- ScPd6Sb [P4/mmm]: SevenNet-l3i5 (machine-learned potential) wavenumber of the lowest-lying optical phonon at the Brillouin zone centre (negative if imaginary) 46.24 cm-1
- CuIrSnSe4 [Imma]: MACE-MPA-0 (machine-learned potential) wavenumber of the lowest-lying optical phonon at the Brillouin zone centre (negative if imaginary) 48.08 cm-1
- Pb2CdBi2 [I4/mmm]: PET-OMAD-S (machine-learned potential) wavenumber of the lowest-lying optical phonon at the Brillouin zone centre (negative if imaginary) 15.85 cm-1
- HfTa2SiC4 [R3m]: SevenNet-l3i5 (machine-learned potential) wavenumber of the lowest-lying optical phonon at the Brillouin zone centre (negative if imaginary) 66.45 cm-1
- Sn6Ge5Si5 [P3m1]: GFN1-xTB (tight binding) wavenumber of the lowest-lying optical phonon at the Brillouin zone centre (negative if imaginary) 19.96 cm-1
- WTi3S4Se4 [R3m]: SevenNet-l3i5 (machine-learned potential) wavenumber of the lowest-lying optical phonon at the Brillouin zone centre (negative if imaginary) 64.39 cm-1
- Zn3PbTe4 [Pm-3m]: MACE-MPA-0 (machine-learned potential) wavenumber of the lowest-lying optical phonon at the Brillouin zone centre (negative if imaginary) -60.09 cm-1
- B2S3 [P3_121]: DFT (LDA) wavenumber of the lowest-lying optical phonon at the Brillouin zone centre (negative if imaginary) 63.55 cm-1
- Na2Ba2UO2S4 [P-1], under biaxial strain of +3% in the (001) plane: DFT-r2SCAN wavenumber of the lowest-lying optical phonon at the Brillouin zone centre (negative if imaginary) 76.62 cm-1, mean high-frequency relative permittivity 4.582, directionally averaged long-wavelength refractive index 2.141
- Ta3SnSi [Cmmm]: PET-OMat-S (machine-learned potential) wavenumber of the lowest-lying optical phonon at the Brillouin zone centre (negative if imaginary) 66.83 cm-1
- In2BAl2N5 [I-4m2]: PET-OMAD-S (machine-learned potential) wavenumber of the lowest-lying optical phonon at the Brillouin zone centre (negative if imaginary) -214.3 cm-1
- Sr4Cr2C [I4_1/amd]: SevenNet-l3i5 (machine-learned potential) (remark: not the ground state) wavenumber of the lowest-lying optical phonon at the Brillouin zone centre (negative if imaginary) 34.27 cm-1